A Zn atom (bonded to 4 O; 3.91 Å from the defect) at an O vacancy with one H 3.5 Å away (charge -1; as H on metal; the missing O was bonded to 3 In and 1 Ga; the metals nearest to the vacant site are In at 1.6 Å, In at 1.8 Å, In at 2.2 Å, Zn at 3.5 Å and Ga at 3.6 Å) in amorphous form of InGaZnO$_{4}$ was studied in DFT (r2SCAN) (remark: not checked against measurements; a learned potential made the glass; metals trap two of the electrons, and in HSE06 such forms are almost never as stable as charge +1; without the cell's charged background, about 0.2 eV higher per unit of positive charge; with the core hole its sign may differ), where its initial-state chemical shift of the Zn 1s binding energy from its mean in the defect-free film equals -0.09 eV and its Zn 1s BE shift (initial state only, same atom, defective minus pristine) equals -0.10 eV.
An O atom (bonded to 3 Ga; 2.65 Å from the defect) at an O vacancy (charge +2; the missing O was bonded to 3 Ga; nearest metals Ga at 1.8 Å, Ga at 2.1 Å, Ga at 2.4 Å, Ga at 2.8 Å and Ga at 3.3 Å) in amorphous form of Ga$_{2}$O$_{3}$ was studied in DFT (r2SCAN) (remark: not checked against measurements; a learned potential made the glass; the structure isn't a minimum in HSE06; includes a lasting rearrangement of the glass; without the cell's charged background, about 0.2 eV higher per unit of positive charge; with the core hole its sign may differ), where its initial-state chemical shift of the O 1s binding energy from its mean in the defect-free film equals 0.03 eV and its O 1s BE shift (initial state only, same atom, defective minus pristine) equals 0.41 eV.
An O atom (bonded to 1 In, 1 Ga and 1 Zn; 2.82 Å from the defect) at an O vacancy (charge 0; the missing O was bonded to 3 Ga; nearest metals Ga at 1.4 Å, Ga at 1.7 Å, Ga at 2.4 Å, Ga at 3.5 Å and In at 3.6 Å) in amorphous In-Ga-Zn oxide (In:Ga:Zn = 1:4:1) was studied in HSE06 on r2SCAN geometries (remark: such values missed their lab check; a learned potential made the glass), where its ¹⁷O QCC (C_Q) equals 5.76 MHz.
grain-boundary W in fcc Cu (Σ27 symmetric tilt, (115) plane, [1$\bar{1}$0] axis) (solute coverage of one atom per 1.00 nm²) was studied in DFT (PBEsol) (remark: the same calculation in r2SCAN missed its lab check), where its segregation energy at the most stable site, relative to a substitutional site in bulk Cu (negative = favorable segregation) equals -0.42 eV.
Within HSE06-D3(BJ)//r2SCAN+rVV10, the etch step *PH2 + *PH → *P + PH3(g) (PH3 forming from PH2 and a neighbouring PH; once the site has reacted with 3 HCl) on (110)-oriented InP with a clean surface (1.47 nm² surface cell) (remark: not checked against measurements; other bonds change too; the initial surface may have a lower form; the reference surface relaxed to a lower form) is found to have a ΔE to separated products, best site found of 1.13 eV.
zinc and hafnium co-doped GaN, hexagonal BN-like polymorph with planarity enforced, 8.33% and 8.33% of cation sites respectively (on a wurtzite-phase (0001) template at 0% epitaxial strain, single quasirandom Ga$_{40}$Zn$_{4}$Hf$_{4}$N$_{48}$ supercell) was studied in r2SCAN+rVV10, where its cell volume per cation equals 22.48 Å^3, its unit-cell c/a ratio equals 1.555 and its average biaxial film stress σ$_{f}$ (compressive negative) equals -17.7 GPa.
A surface F atom (bonded to Si, and to Al of the adsorbate; 0.1 Å above the adsorbate-free surface's top heavy atom) beside intact adsorbed AlMe2Cl on F/Si(100)-(2×1) (1 ML, one F per dimer atom) (0.85 nm⁻² coverage) was studied in HSE06 ΔSCF on r2SCAN+rVV10 geometries (remark: its lab check passed, but had no case like this; at best metastable, as a reacted form is lower), where its BE(F 1s) relative to E$_{vac}$ of the surface prior to adsorption (single-line experimental calibration) equals 692.99 eV.
the gas-phase oxygen transfer Ir(hfac)(CO) + N2O → IrO(hfac)(CO) + N2 (hfac: hexafluoroacetylacetonate) was studied in r2SCAN-D4//ωB97X-D3(BJ) (remark: the same calculation in ωB97M-V missed its lab check on activation energies; strong spin-orbit coupling is left out; a far lower saddle may exist), where its ΔH‡ (298 K, singlet path, vs. separated reactants) equals -25.6 kJ/mol.